At the HSE06 hybrid DFT level, a neutral barium monovacancy in tetragonal BaZn3Ga [No. 107] (25-atom cell, chemical potentials of the pure elements) (remark: doubtful: it includes the strain energy of another functional's geometry) shows a formation energy E_f of 2.90 eV. According to r2SCAN+rVV10, a neutral molybdenum-on-gallium antisite defect in hexagonal MoMnGaC [No. 186] (32-atom cell, chemical potentials of the pure elements) has a formation energy E_f of 1.89 eV.